When the etch step (*Si)2(*SiCl)Si• + NF3(g) → (*Si)2(*SiCl)SiF + NF2(g) (the dangling bond taking F from NF3) on (2×1)-reconstructed Si(100) surface with each dimer atom capped by a single Cl (1.18 nm² surface cell) is calculated with r2SCAN+rVV10, the length of the new silicon–fluorine bond in the reaction product is 1.60 Å.